Simulation summary

Q: What does r²SCAN with HSE06's shift give for Zr₀.₉Al₀.₁O₁.₃N₀.₄₃₃ glass (remark: a learned potential made the glass)?
A: The calculated Tauc gap is 3.53 eV and the optical constant n at 633 nm is 2.363.

Task: estimate the HSE06 result for 33.3Al₂O₃-34.7MgO-32SiO₂ glass (mol%) (remark: a learned potential made the glass).
Answer: calculated energy gap including band tails 5.30 eV

Q: What does r2SCAN give for glassy Co₃₈Ni₃₃B₂₉ (remark: a learned potential made the glass)?
A: The mass density is 8.099 g/cm^3, the average coordination number is 11.9, the average bond length d_avg is 2.344 Å and the E_form is -0.0412 eV per atom.

Task: estimate the r²SCAN+rVV10 result for Si₀.₇₅Al₀.₂₅O₀.₃₄₁N₁.₀₂₃ glass (remark: a learned potential made the glass).
Answer: mass density 3.003 g/cm^3, Young's modulus E 220 GPa, average cation coordination number 4.06, average bond length d_avg 1.760 Å and E_form -1.55 eV per atom

Q: What does r2SCAN give for amorphous Hf78Ti17Al5 oxide (remark: a learned potential made the glass)?
A: The low-frequency dielectric constant is 21.0.

Task: estimate the r²SCAN with HSE06's shift result for 80.2SiO₂-13.8P₂O₅-6Al₂O₃ glass (mol%) (remark: a learned potential made the glass).
Answer: calculated Tauc gap 7.73 eV and optical constant n at 633 nm 1.483

Q: What does r²SCAN with HSE06's shift give for Ge₄₃As₂₀Te₁₉Se₁₈ glass (remark: a learned potential made the glass; this method failed a lab check: Tauc gap, between like materials)?
A: The calculated Tauc gap is 0.563 eV.

Q: What does r²SCAN+rVV10 give for 76Ta₂O₅-24Al₂O₃ glass (mol%) (remark: a learned potential made the glass)?
A: The mass density is 6.672 g/cm^3, the Young's modulus E is 90.7 GPa, the average cation coordination number is 5.29, the average bond length d_avg is 1.924 Å and the E_form is -3.05 eV per atom.

Task: estimate the r2SCAN result for amorphous Si61Al39 oxide (remark: a learned potential made the glass).
Answer: low-frequency dielectric constant 5.02

Q: What does r²SCAN+rVV10 give for amorphous La47Ti33Al20 oxide (remark: a learned potential made the glass)?
A: The mass density is 5.085 g/cm^3, the Young's modulus E is 98.0 GPa, the average cation coordination number is 6.07, the average bond length d_avg is 2.231 Å and the E_form is -3.55 eV per atom.

Q: What does r²SCAN+rVV10 give for 34.2Ta₂O₅-65.8TiO₂ glass (mol%) (remark: a learned potential made the glass)?
A: The mass density is 6.118 g/cm^3, the Young's modulus E is 104 GPa, the average cation coordination number is 5.66, the average bond length d_avg is 1.944 Å and the E_form is -3.14 eV per atom.

Task: estimate the r²SCAN with HSE06's shift result for amorphous Hf83Zr12La5 oxide (remark: a learned potential made the glass).
Answer: calculated Tauc gap 5.36 eV and optical constant n at 633 nm 2.109